Task: estimate the AK13 result for HgMg2S2Se in Cm.
Answer: effective mass of electrons 0.33 m0

Q: What does HSE06 give for the FeCo2B(0 1 0) surface in Pnma (13.0 Å thick layer)?
A: The magnetization M is 1.5 μB/atom.